Computed values

compound; case; functional; remark; donor ionisation energy (E_C − E_D) [eV]; depth ΔE of the deepest defect level from the closer of E_c and E_v [eV]
monoclinic palladium diselenide; Cd_i; a hydrogen-like model (on r2SCAN's band mass); a hydrogen-like estimate; 0.01; 0.02